Simulation summary

Crystal; Space group; Case; Functional; Mean atomic volume [Å3/atom]
K2SbNbO6; No. 6; -; SevenNet-l3i5 (machine-learned potential); 13.3
TaNbTi2Si4; Pmmm; at 2.5 GPa; GGA-PBEsol; 14.6